Simulation summary

formula & system & functional & remark & result \\
\hline
SiH(thf)⁻/SiH2(thf) DEA channel (gas phase, H atom loss, product anion as loosely associated fragments) & thf: tetrahydrofuran & ωB97M-V//ωB97X-D3(BJ) & not checked against measurements & thermochemical threshold at 0 K 2.81 eV \\
a Ge dangling bond (backed by three O) near the interface of GeO2 on Ge(001) & 3.7 Å into the amorphous GeO2 from interface 2, total charge 0, reaction: Ge• + HCl → Ge-Cl + H & r2SCAN+rVV10 & one path at one site in one model; the released atom ends up bonded, not free; an end point may not be fully relaxed; more than one step, with one saddle converged; the path dips below its start; not checked against measurements & ΔE‡ (forward) 1.30 eV \\
gas-phase electron-impact dissociative ionization e + SbH2(NCO) → SbH2⁺ + NCO + 2e & - & B2GP-PLYP-D3(BJ)//ωB97X-D3(BJ) & not checked against measurements & thermochemical threshold at 0 K 11.90 eV \\
the gas-phase dissociative ionization e⁻ + NiCl → Ni + Cl⁺ + 2 e⁻ & - & CCSD(T)//ωB97X-D3(BJ) & not checked against measurements & thermochemical threshold at 0 K 16.69 eV \\
anatase TiO2 supercell of 8 formula units with 1 Mg and 1 W substituting for Ti & lowest-energy configuration in the search, zero-stress geometry, symmetry P-42m, a ≤ b along the parent anatase axes, single-domain crystal at constant strain, 0 K & r2SCAN+rVV10 with PBEsol's Born charges and ε∞ & this method missed its lab check & average total (electronic + ionic) dielectric constant 39.1; static k-value in the a direction 47.4; εb(0) 47.4; c-axis static dielectric constant 22.6 \\
the transition state of the gas-phase oxidative addition Ru(PhEt) + CH3OH → RuH(CH3O)(PhEt) & singlet path; PhEt: ethylbenzene & ωB97X-D3(BJ) & - & interatomic distance R(O-H) of the cleaving bond 1.19 Å; O–H Mayer BO (bond being broken) 0.51; forming Ru–O bond length 2.16 Å; Mayer bond order (MBO) of the Ru–O bond being formed 0.34; forming Ru–H bond length 1.74 Å; Mayer bond order (MBO) of the Ru–H bond being formed 0.47 \\
bare, unpassivated (001) surface of the monoclinic polymorph of HfO2 & surface O atom (bonded to 2 Hf, and to Al of the adsorbate; 0.1 Å above the adsorbate-free surface's top heavy atom; O-Hf 2.02 to 2.22 Å, O-adsorbate Al 1.81 Å) beside reacted AlMe3 (split into C2H6Al (on Hf and O) and CH3 (on Hf)), adsorbed at a surface density of 0.95 × 10¹⁴ per cm² & HSE06 ΔSCF on r2SCAN+rVV10 geometries & its lab check passed, but had no case like this; the surface is metastable, as it has a lower form; other products may be lower & O 1s XPS peak position on a binding-energy scale zeroed at the adsorbate-free surface's vacuum level and calibrated with one measured line 535.99 eV; O 1s core-level shift with respect to the substrate line -0.05 eV \\
reaction H2O2 + Si(GeH3)3(OSiH3) → H2O + Si(GeH3)2(OGeH3)(OSiH3) in aqueous solution & undissociated solutes at 1 mol L⁻¹ in pure water, no explicit solvent molecules & ωB97M-V/C-PCM//B3LYP-D4 & checked against only a few measurements & ΔG of reaction (25 °C) -443.8 kJ mol⁻¹ \\